KRb5Br6 (space group Cm) by LDA -> CBM effective mass 0.34 m_e
Sc2SbAsO6 (space group #6) by HSE06 -> CBM effective mass 0.75 m_e
HfZrS6 (space group Pm) by GLLB-SC -> CBM effective mass 0.75 m_e
MgAlInTe4 (space group Ama2) by MGGAC (remark: doubtful) -> CBM effective mass 0.45 m_e
Cd2Zn4Mg3Se9 (space group #8) by PBEsol -> CBM effective mass 0.11 m_e
HfZr4PtS12 (space group C2/m) by r²SCAN+D3(BJ) -> CBM effective mass 0.74 m_e
RbLiH2Br2Cl2 (space group C2) by PBEsol+D3 -> CBM effective mass 0.39 m_e
Al2GaIn2As5 (space group #44) by PBEsol -> CBM effective mass 0.04 m_e
BiGaPt2Zr2 (space group #122) by HSEsol+SOC -> CBM effective mass 0.75 m_e
Ga4NAs2Sb (space group #42) by PBEsol (remark: doubtful: the gap is so narrow that the bands may be inverted) -> CBM effective mass 0.03 m_e
Sr5N2S2 (space group #12) by GLLB-SC -> CBM effective mass 0.36 m_e
K2Na2Ag2SbBi (space group Pm) by BEEF-vdW -> CBM effective mass 0.17 m_e
PtSn2S6 (space group #12) by GAM (remark: doubtful) -> CBM effective mass 0.52 m_e
AlCo2Ta2Sb (space group #122) by r2SCAN (remark: doubtful) -> CBM effective mass 1.22 m_e
InAl4AsSb4 (space group R3m) by r2SCAN -> CBM effective mass 0.10 m_e
Ge2Bi2S5 (space group #164) by LDA (VWN) -> CBM effective mass 0.21 m_e